Computed values

SevenNet-l3i5 (machine-learned potential) gives tetragonal CsRbK₂OI₂ [I4mm] an isotropic shear modulus μ (Hill approximation) of 3.63 GPa, an E_VRH of 9.92 GPa, a stiffness matrix element C11 of 23.64 GPa, a stiffness matrix element C12 of 11.12 GPa, a stiffness matrix element C13 of 5.93 GPa and a stiffness matrix element C33 of 19.66 GPa.

PBEsol predicts that rhombohedral ordered InAs₀.₄Sb₀.₆ [R3m] has an isotropic shear modulus μ (Hill approximation) of 21.22 GPa, an E_VRH of 55.27 GPa, a stiffness matrix element C11 of 78.37 GPa, a stiffness matrix element C12 of 33.40 GPa, a stiffness matrix element C13 of 27.86 GPa and a stiffness matrix element C33 of 84.88 GPa.

PBEsol gives tetragonal CsNbO₃ [P4mm] an isotropic shear modulus μ (Hill approximation) of 31.10 GPa, an E_VRH of 81.15 GPa, a stiffness matrix element C11 of 148.3 GPa, a stiffness matrix element C12 of 95.90 GPa and a stiffness matrix element C13 of 46.13 GPa.

PBEsol gives monoclinic CrGaNb₂O₈ [C2/m] an isotropic shear modulus μ (Hill approximation) of 43.18 GPa, an E_VRH of 111.3 GPa, a maximum zone-centre vibrational frequency of the computational cell of 886.5 cm^-1, a highest spin moment of any atom of 2.426 μ_B, an isotropic Poisson ratio (VRH) of 0.289 and a v_L (polycrystal) of 5.481 km s⁻¹.

PET-OMat-S (machine-learned potential) predicts that tetragonal SrRhIrGe₂ [I-4m2] has an isotropic shear modulus μ (Hill approximation) of 54.24 GPa, an E_VRH of 133.9 GPa, a stiffness matrix element C11 of 178.2 GPa, a stiffness matrix element C12 of 62.28 GPa, a stiffness matrix element C13 of 52.88 GPa and a stiffness matrix element C33 of 99.12 GPa.

PET-OMAD-S (machine-learned potential) gives monoclinic YTlTe₂ [C2/m] an isotropic shear modulus μ (Hill approximation) of 20.27 GPa, an E_VRH of 51.05 GPa, an isotropic Poisson ratio (VRH) of 0.259, a v_L (polycrystal) of 3.002 km s⁻¹, a speed of sound (shear waves, polycrystal) of 1.711 km s⁻¹ and an elastic-constant Debye temperature T_D of 176.7 K.

PET-OMat-S (machine-learned potential) predicts that trigonal CaMgRh₂Ge₂ [P-3m1] has an isotropic shear modulus μ (Hill approximation) of 44.64 GPa, an E_VRH of 113.0 GPa, a stiffness matrix element C11 of 187.6 GPa, a stiffness matrix element C12 of 73.77 GPa, a stiffness matrix element C13 of 34.37 GPa and a stiffness matrix element C33 of 106.5 GPa.

PBEsol gives tetragonal Sr₄ZnO₅ [I4/mmm] an isotropic shear modulus μ (Hill approximation) of 55.22 GPa, an E_VRH of 137.9 GPa, a stiffness matrix element C11 of 161.7 GPa, a stiffness matrix element C12 of 58.92 GPa and a stiffness matrix element C13 of 51.24 GPa.

PBEsol predicts that TiZn6Rh [Fm-3m] has an isotropic shear modulus μ (Hill approximation) of 52.23 GPa, an E_VRH of 137.9 GPa, a stiffness matrix element C11 of 173.7 GPa, a stiffness matrix element C12 of 104.5 GPa, a stiffness matrix element C44 of 68.85 GPa and an isotropic Poisson ratio (VRH) of 0.320.

MACE-MPA-0 (machine-learned potential) predicts that EuSb2O4I [P4/mmm] has an isotropic shear modulus μ (Hill approximation) of 29.89 GPa, an E_VRH of 79.35 GPa, a stiffness matrix element C11 of 140.0 GPa, a stiffness matrix element C12 of 90.86 GPa, a stiffness matrix element C13 of 41.74 GPa and a stiffness matrix element C33 of 95.54 GPa.

PET-MAD-S 1.6 (machine-learned potential) predicts that tetragonal ordered Hf₀.₅Ti₀.₅NbGe [I4mm] has an isotropic shear modulus μ (Hill approximation) of 36.91 GPa, an E_VRH of 101.5 GPa, a stiffness matrix element C11 of 163.2 GPa, a stiffness matrix element C12 of 161.3 GPa, a stiffness matrix element C13 of 70.41 GPa and a stiffness matrix element C33 of 295.9 GPa.

MACE-MPA-0 (machine-learned potential) gives W4Ru3 [R3m] an isotropic shear modulus μ (Hill approximation) of 54.67 GPa, an E_VRH of 153.8 GPa, a stiffness matrix element C11 of 410.1 GPa, a stiffness matrix element C12 of 222.2 GPa, a stiffness matrix element C13 of 198.3 GPa and a stiffness matrix element C33 of 418.4 GPa.

PET-OMAD-S (machine-learned potential) predicts that cubic CaMg₃Se₄ [Pm-3m] has an isotropic shear modulus μ (Hill approximation) of 38.73 GPa, an E_VRH of 96.11 GPa, a maximum zone-centre vibrational frequency of the computational cell of 265.7 cm^-1, an excess enthalpy over a mechanical mixture of Fm-3m MgSe and Fm-3m CaSe of 44.19 meV/atom, an isotropic Poisson ratio (VRH) of 0.241 and a v_L (polycrystal) of 5.252 km s⁻¹.

rigid-ion Morse (force field) predicts that TiGe2O6 [P-31m] has an isotropic shear modulus μ (Hill approximation) of 130.9 GPa, an E_VRH of 332.6 GPa, a stiffness matrix element C11 of 457.0 GPa, a stiffness matrix element C12 of 177.3 GPa, a stiffness matrix element C13 of 135.5 GPa and a stiffness matrix element C33 of 379.5 GPa.

PET-OMAD-S (machine-learned potential) gives rhombohedral BaPd₂Sb [R-3m] an isotropic shear modulus μ (Hill approximation) of 26.70 GPa, an E_VRH of 69.96 GPa, a stiffness matrix element C11 of 136.2 GPa, a stiffness matrix element C12 of 58.12 GPa, a stiffness matrix element C13 of 26.18 GPa and a stiffness matrix element C33 of 85.49 GPa.

r2SCAN predicts that Mo2Rh3Ni [P-6m2] (remark: doubtful) has an isotropic shear modulus μ (Hill approximation) of 103.2 GPa, an E_VRH of 272.4 GPa, a stiffness matrix element C11 of 390.1 GPa, a stiffness matrix element C12 of 213.5 GPa, a stiffness matrix element C13 of 155.6 GPa and a stiffness matrix element C33 of 449.3 GPa.